LiMgRbSe2 [I-4m2] by LDA -> mean atomic volume 24 Å³ per atom